DFT results

According to harmonic transition-state theory on rev-vdW-DF2, breakdown of CHCHC already adsorbed on ruthenium (10-11) into CHC* and CH* (remark: this method missed its lab check on barriers) has a base-10 logarithm of the forward reaction rate constant in s⁻¹ at 200 °C of 7.8, a base-10 logarithm of the forward reaction rate constant in s⁻¹ at 300 °C of 8.7, a base-10 logarithm of the forward reaction rate constant in s⁻¹ at 400 °C of 9.4 and a log10 of the reverse rate constant in s⁻¹ at 300 °C, per site at unit coverages of 2.0.
At the ωB97X-D3(BJ) level, gaseous AsOF2⁻ (singlet, anion of: difluorooxoarsenic) shows an arsenic–oxygen distance of 1.633 Å, a central atom–ligand distance d(As–F) of 1.818 Å, an angle subtended at As by two F atoms of 92 degrees and a bond angle ∠(F–As–O) of 104 degrees.
At the ωB97X-D3(BJ) level, gaseous TeH(tBu) (name: (tert-butyl)hydridotellurium) shows a central atom–ligand distance d(Te–H) of 1.654 Å, a central atom–ligand distance d(Te–C) of 2.158 Å and a bond angle ∠(C–Te–H) of 94 degrees.
At the r2SCAN + T-matrix and Boltzmann transport level, an In(Hf) center in m-HfO2 (charge state -1, free-carrier scattering neglected, defect concentration 1 × 10²⁰ cm⁻³, directionally averaged) (remark: this method missed its lab check on dopants that give free carriers; the defect's scattering is probably a little low; the host's anharmonic force constants fit less well than usual) shows a 200 K lattice thermal conductivity of 19.9 W/(m K), a 400 K lattice thermal conductivity of 9.17 W/(m K) and a 600 K lattice thermal conductivity of 6.17 W/(m K).
According to DFT (r2SCAN), an In atom (bonded to 5 O at 2.02 to 2.18 Å) in In-Ga-O in the amorphous phase (In:Ga at. ratio 1:2) (no defects, quench #1) (remark: such values missed their lab check, which had only other elements; a learned potential made the glass) has a C_Q(¹¹⁵In) of 172 MHz and an electric field gradient asymmetry parameter of 0.72.
According to r2SCAN with semicore states, an O atom (bonded to 2 Ga and 1 Zn at 1.83 to 2.03 Å) in Ga-Zn-O in the amorphous phase (Ga:Zn at. ratio 1:1) (no defects, quench #2) (remark: such values missed their lab check; a learned potential made the glass; the sign means little, as η is near 1) has a ¹⁷O C_Q of 4.71 MHz.
At the r2SCAN on HSE06 geometries level, an O(i) center in ZrHfO4 (#7) (polar orthorhombic phase, Hf and Zr in alternate (001) planes, charge +1, spin 1/2, about C1 symmetry, nucleus: O with 1 O at 1.31 Å, 1 Hf at 2.14 Å and 1 Zr at 2.21 Å, part of the defect and with the most spin) (remark: this charge is never the stable one) shows a net unpaired spin inside the atomic Voronoi polyhedron of 0.443 electrons.
According to transition-state theory on rev-vdW-DF2//r2SCAN+rVV10 (no better than guessing on published processes), the initial uptake of HfCl4 after the inhibitor CF3COOH (100 Pa; a full layer wherever it stays) on bare W(110) versus amorphous SiO2 with 4.1 OH per nm² (precursor at 10 Pa) (remark: this method missed its lab check on sticking probabilities; first steps on ideal surfaces, not a film's selectivity; one patch of a glass that a learned potential made; the limits are for a further step that takes 1 s or no time; the slab has a lower form; this approach missed its lab check on selectivity; uptake on W(110) is rough) has a lower bound on the orders of magnitude by which uptake is faster on W(110) than on SiO2 at 150 °C of -3.0, a lower bound on the orders of magnitude by which uptake is faster on W(110) than on SiO2 at 250 °C of -5.5, a lower bound on the orders of magnitude by which uptake is faster on W(110) than on SiO2 at 350 °C of -6.8, an upper limit of log10(R_W(110)/R_SiO2) for uptake at 150 °C of 0.1, an upper limit of log10(R_W(110)/R_SiO2) for uptake at 250 °C of 0.4 and an upper limit of log10(R_W(110)/R_SiO2) for uptake at 350 °C of 1.0.
At the LAK on r2SCAN geometries level, an O atom (bonded to 3 In and 1 Zn; 3.32 Å from the defect) at an O vacancy holding one H (charge +1; as H on metal; the missing O was bonded to 1 In, 1 Ga and 1 Zn; nearest metals Ga at 1.6 Å, Zn at 2.1 Å, In at 2.5 Å, Zn at 3.0 Å and In at 3.6 Å) in low-density amorphous structure of InGaZnO4 at 5.24 grams per cubic centimetre (remark: such values missed their lab check; a learned potential made the glass) shows a ¹⁷O C_Q of 3.40 MHz.
According to HSE06 on r2SCAN+rVV10 geometries, α-PbO2-type TiO2 with 1 Mg for Ti and 2 F for O in 16 formula units (lowest arrangement found, stress-free, space group C2) (remark: not checked against measurements; the α-PbO2-type cell's phonons weren't tested) has a calculated band gap of 4.29 eV.
At the hybrid DFT (HSE06) level, oxygen interstitial defect in amorphous In-Ga-Zn oxide of metal composition In:Ga:Zn = 2:3:1 (at a site where it rests at charge 0 as a peroxide ion, with O bonded to In at 2.12 Å, In at 2.19 Å, and O bonded to Ga at 2.00 Å, Ga at 2.03 Å) (remark: a learned potential made the glass; not checked against measurements, and a related check on crystals missed; a single hole may be bound too weakly; one site in one model) shows an effective Hubbard correlation energy U of the defect of -0.60 eV.
At the r2SCAN with HSE06 band edges level, Ni on Al's site in ScAl7N8 (Cm) (an ordered alloy, on the 2a site with 4 N neighbours at a mean 1.91 Å) (remark: such peaks were too low in GaN; this method missed its lab check on levels) shows a luminescence band maximum for radiative capture of an electron by the defect with charge 0 of 2.24 eV.
According to ωB97M-V//ωB97X-D3(BJ), the gas-phase dissociative ionization e⁻ + GeCl3(acac) → GeCl3 + acac⁺ (rearranged) + 2 e⁻ (acac: acetylacetonato) (remark: not checked against measurements) has a thermodynamic energy threshold E_thr at 0 K of 11.25 eV.
According to DFT (r2SCAN), Si on Sn's site in rutile SnO2 (P42/mnm) (charge 0, atom: Sn with 6 O at 2.04 to 2.11 Å, 3.1 Å from the defect) has a Sn Bader charge q (ground state) of 2.56 e and a defect-induced change in the Bader charge on tin of -0.02 e.
According to DD-PBE0 on HSE06 geometries, Ga on Si's site next to Zn on Si's site in diamond cubic Si (Fd-3m) (charge 0, spin 1/2, about Cs symmetry, nucleus: Ga with 3 Si at 2.36 to 2.38 Å, part of the defect, 4.12 Å from the atom with the most spin) (remark: probably depends on the cell's size; the isotropic part lacks core polarization) has a gallium-69 contact hyperfine constant of -13.8 MHz and an anisotropic part (A∥ − a_iso)/2 of the ⁶⁹Ga hyperfine interaction of 6.64 MHz.
According to PBE0-D3(BJ)//ωB97X-D3(BJ), the gas-phase dissociative electron attachment e⁻ + Hacac → CH3C(OH)CHCO⁻ (rearranged) + CH3 (parent molecule: acetylacetone (enol)) (remark: not checked against measurements) has a thermodynamic energy threshold E_thr at 0 K of 1.02 eV.
According to r2SCAN-D4/SMD//B3LYP-D4, the HF-assisted H2O2 oxidation of the Si-Si bond of the Si model cluster Si(SiH3)F2-SiH3 in aqueous solution (stepwise oxidation mechanism, with 3 additional explicit waters, etchant as a preformed complex at 1 M) (remark: this method missed its lab check; in ωB97M-V/SMD it lies below a neighboring minimum, so is no barrier from that side) has a G(TS1) − G(separated reactants) for Si–O bond formation with H transfer at 25 °C of 27.4 kJ mol⁻¹.
According to transition-state theory on rev-vdW-DF2//r2SCAN+rVV10, MoCl5 adsorbed on a full inhibitor layer of bis(dimethylamino)dimethylsilane (bound by SiMe2(NMe2)2 → SiC6H17N2* + ½ H2; 1.2 per nm²), less one molecule per cell, on bare platinum(111) (1.67 nm² of surface per supercell) (remark: not checked against measurements; its electronic state is in doubt; with estimated vibrations) has an Arrhenius activation energy for molecular desorption (400 °C) of 2.85 eV, a log10(k_des/s⁻¹) for molecular desorption at 250 °C of -9.3, a log10(k_des/s⁻¹) for molecular desorption at 400 °C of -3.2 and a log10(k_des/s⁻¹) for molecular desorption at 550 °C of 0.7.
At the DD-PBE0 on HSE06 geometries level, F on C's site in 4H-SiC (P63mc) (4H polytype, charge +2, spin 1/2, on the quasi-cubic site of C, about Cs symmetry, nucleus: Si with 3 C at 1.82 to 1.85 Å and 1 F at 1.87 Å, 3.52 Å from the atom with the most spin) (remark: this charge is never the stable one) shows a net unpaired spin inside the atomic Voronoi polyhedron of 0.038 electrons.
At the RPBE level, a 4-atom Cu nanocluster on Mo(110) with O occupying threefold hollows in a (2×1) superstructure at 50% of a monolayer (lowest total energy among the structures sampled, no cluster-surface reaction) (remark: the same calculation in r2SCAN+rVV10 missed its lab check; a larger cell may hold a lower, longer shape) shows a cluster binding energy per atom vs. separated adatoms on the surface (positive = bound) of 0.17 eV, a detachment energy of one atom to an isolated adatom of 0.01 eV, an energy per atom above the bulk-metal reference of 0.72 eV and an E_bind per atom, free-atom reference (positive = stable) of 2.31 eV.
At the r2SCAN+rVV10//rev-vdW-DF2 level, AlCl2I* → AlClI* + Cl* on the Al-terminated Al3Ti(110) surface (remark: this method puts whole depositions too far uphill) shows a reaction energy E_rxn, non-interacting separate adsorbates of 0.17 eV.
According to HSE06 on r2SCAN+rVV10 geometries, Pca2₁ Hf0.5Zr0.5O2 with 6.25% Ce on the cation sites ((001) film under +1% biaxial strain, one quasirandom Hf15Zr15Ce2O64 supercell, lowest of the unconstrained polarization-reversal paths found, 32 f.u. reversed) (remark: not checked against measurements) has an activation barrier for ferroelectric switching of 23.2 meV per formula unit.
According to transition-state theory on optB88-vdW//r2SCAN+rVV10, the reaction N-H* + HfCp2Cl2 → N-Hf(C5H5)Cl2* + CpH (with that N pulled off the surface, so that the unit has no bond to the surface; HfCp2Cl2 = dichlorobis(cyclopentadienyl)hafnium) on AlN(0001), with NH2 on three in four of the top Al atoms and NH3 on the rest (1.00 nm² cell, gas at 10 Pa) (remark: r2SCAN+rVV10 missed its lab check on sticking probabilities; a higher saddle may lie on the way; a lower path may exist; a product has no bond to the surface, and might desorb; the polar slab has an unscreened field; with estimated vibrations) has a log10(r_net / s⁻¹) per site at 150 °C, competing reactions neglected of -23.3, a log10(r_net / s⁻¹) per site at 250 °C, competing reactions neglected of -19.1, a log10(r_net / s⁻¹) per site at 350 °C, competing reactions neglected of -16.2 and a log10(r_net / s⁻¹) per site at 450 °C, competing reactions neglected of -14.1.
At the HSE06//r2SCAN+rVV10 level, the reaction 2 N(surface) + 3 H2O(g) → 3 O(surface) + 2 NH3(g) on initially bare β-Si3N4(10-10), after replacing 2 N by 3 O at 1.5 places per nm² (1.32 nm² cell) (remark: not checked against measurements; a rebuilt layer, which a real surface needn't reach) shows an integral reaction energy at this coverage, averaged from zero coverage of -7.14 eV and a mean ΔE_rxn from 0.8 nm⁻² up to this coverage of -7.30 eV.